Hf3NbCN2 [I4mm] by HSE06 → DOS within ~0.2 eV of E_F 0.295 states/eV per atom